[PBEsol] Pd₄Al₃Ga₃ (space group #7): ΔE_f = -0.7 eV atom⁻¹
[MS2] ScB₂YN₄ (space group #25) (remark: doubtful: it includes the strain energy of another functional's geometry): ΔE_f = -0.5 eV atom⁻¹
[rSCAN] Zr5Cu2In (space group I4/mmm) (remark: doubtful: it includes the strain energy of another functional's geometry): ΔE_f = -0.2 eV atom⁻¹
[r²SCAN] Ti₄CoAu (space group #123): ΔE_f = -0.3 eV atom⁻¹
[HSE06+D3(BJ)] LaScH2I4 (space group C2/m) (remark: doubtful: it includes the strain energy of another functional's geometry): ΔE_f = -1.5 eV atom⁻¹
[rMS-RPBEl] GdScSi (space group #139) (remark: doubtful: it includes the strain energy of another functional's geometry): ΔE_f = -0.6 eV atom⁻¹
[HSE06] CaYPt₂Ga (space group #44): ΔE_f = -1.1 eV atom⁻¹
[MACE-MPA-0 (machine-learned potential)] VPtGa (space group #63): ΔE_f = -0.5 eV atom⁻¹
[WC] TlSe-type InGaSe2 (space group I4/mcm), started as I4/mcm: ΔE_f = -0.5 eV atom⁻¹
[rVV10] C₂H₈AtN (space group #12): ΔE_f = -0.3 eV atom⁻¹
[AM05] Pt₄Ni₄Ga (space group #139) (remark: doubtful: it includes the strain energy of another functional's geometry): ΔE_f = -0.2 eV atom⁻¹
[SevenNet-l3i5 (machine-learned potential)] HfZrTi2Fe2Ru2 (space group P-4m2): ΔE_f = -0.5 eV atom⁻¹
[rSCAN] V₂Rh₃ (space group #139) (remark: doubtful: it includes the strain energy of another functional's geometry): ΔE_f = -0.3 eV atom⁻¹
[r²SCAN] CoAu₂AgIn₂ (space group #160): ΔE_f = 0.1 eV atom⁻¹
[BEEF-vdW] WIr2 (space group C2/m): ΔE_f = -0.2 eV atom⁻¹
[r²SCAN] Ba₂Ca₄Si₃GeO₁₄ (space group #6): ΔE_f = -3.1 eV atom⁻¹
[PBEsol+D3] MgZnO₂ (space group #156): ΔE_f = -2.2 eV atom⁻¹
[RPA@r²SCAN] YOs₂GeP (space group #107): ΔE_f = -0.6 eV atom⁻¹
[r²SCAN+rVV10] Ru₂CoNiAl₄ (space group #99): ΔE_f = -0.7 eV atom⁻¹
[mBEEF] Bi₃NbO₇ (space group #20) (remark: doubtful: it includes the strain energy of another functional's geometry): ΔE_f = -1.8 eV atom⁻¹
[r²SCAN] TiZrSnS6 (space group R3) (remark: doubtful: it includes the strain energy of another functional's geometry): ΔE_f = -1.2 eV atom⁻¹
[LDA] SnGe₅SeTe₅ (space group #8) (remark: doubtful: it includes the strain energy of another functional's geometry): ΔE_f = -0.1 eV atom⁻¹
[PBEsol] Ge₂Hg₂STe₃ (space group #123): ΔE_f = -0.1 eV atom⁻¹
[LDA] HgCdSeTe (space group #115): ΔE_f = -0.3 eV atom⁻¹